## tetragonal Ga4MnPd [I4/mmm]
DFT (r2SCAN) results
theoretical density: 7.17 g/cm³
energy above the lowest-energy combination of other phases: 89 meV atom⁻¹
cohesive energy Ec: 3.35 eV/atom
total density of states (TDOS) at EF: 0.23 per eV per atom

## tetragonal BLiO6Si2 [I-4]
DFT (r2SCAN) results
theoretical density: 2.69 g/cm³
energy above the lowest-energy combination of other phases: 68 meV atom⁻¹
cohesive energy Ec: 6.19 eV/atom

## orthorhombic GdTe3 [Cmcm]
DFT (r2SCAN) results
theoretical density: 7.17 g/cm³

## hexagonal CaCu2P2Sr [P63/mmc]
hybrid DFT (HSE06) results
theoretical density: 4.42 g/cm³
energy above the lowest-energy combination of other phases: 29 meV atom⁻¹

## orthorhombic CsHfKO3 [Cmcm]
DFT (r2SCAN) results
theoretical density: 5.53 g/cm³
energy above the lowest-energy combination of other phases: -15 meV atom⁻¹
cohesive energy Ec: 5.46 eV/atom

## hexagonal FSY [P63mc]
DFT (r2SCAN) results
theoretical density: 3.97 g/cm³
cohesive energy Ec: 5.97 eV/atom
measured: FSY (hexagonal β, P63/mmc): density = 3.93 g/cm³ (293 K, directly measured, not X-ray, direct density measurement)

## tetragonal Rh3Sn [I4/mmm]
DFT (PBE) results
theoretical density: 11.45 g/cm³
energy above the lowest-energy combination of other phases: 17 meV atom⁻¹
cohesive energy Ec: 5.33 eV/atom
total density of states (TDOS) at EF: 1.58 per eV per atom

## tetragonal Al4LaRhSi2 [P4/mmm]
DFT (PBE) results
theoretical density: 4.59 g/cm³
energy above the lowest-energy combination of other phases: -47 meV atom⁻¹
cohesive energy Ec: 4.73 eV/atom
total density of states (TDOS) at EF: 0.36 per eV per atom